Compound	Space group	Case	Functional	Result
ordered GaP0.6As0.4	R3m	-	PET-MAD-S 1.6 (machine-learned potential)	second-order elastic constant C44 40.01 GPa; Hill-averaged Poisson ratio 0.238; Vickers hardness HV from an empirical formula 6.861 GPa; vL (polycrystal) 5.344 km s⁻¹; shear sound speed (polycrystalline) 3.134 km s⁻¹; Debye temperature ΘD from the average sound velocity 373.6 K
InAl3N3Sb	P3m1	-	DFT (LDA)	E_f -0.69 eV/atom
InGa3P3Sb	P3m1	+0.8% biaxial strain in the (11-20) plane	DFT-HSE06	calculated lowest direct band-gap energy E_dir 0.310 eV; strain energy 1.509 meV atom⁻¹; half-trace of the in-plane stress tensor (compression negative) 1.261 GPa
Cs2Bi2O5	P1	-2.25% [100] uniaxial strain, lateral dimensions fixed	evGW0@r²SCAN	calculated band gap 3.78 eV